Q: What does GGA-PBEsol give for Sc<sub>3</sub>Be<sub>4</sub>Si<sub>2</sub>B<sub>2</sub> [#139]?
A: The energy of formation is -0.48 eV/atom.

Q: What does r²SCAN give for Ca<sub>3</sub>Sn<sub>12</sub>(BO<sub>3</sub>)<sub>10</sub> [#2]?
A: The energy of formation is -2.16 eV/atom.

Q: What does HSE give for HgAs<sub>2</sub>O<sub>6</sub> [#162]?
A: The energy of formation is -1.05 eV/atom.

Q: What does r²SCAN give for CsRbMoO<sub>4</sub> [#164]?
A: The energy of formation is -2.27 eV/atom.

Q: What does r²SCAN+rVV10 give for TcO3F [P21/c]?
A: The energy of formation is -1.61 eV/atom.

Q: What does r²SCAN+rVV10 give for rubidium auride oxide [#194]?
A: The energy of formation is -0.76 eV/atom.

Task: estimate the r²SCAN result for SrGa2H2 [P-3m1].
Answer: energy of formation -0.52 eV/atom

Task: estimate the r²SCAN+rVV10 result for ThScIn<sub>2</sub>Sn<sub>4</sub> [#123].
Answer: energy of formation -0.41 eV/atom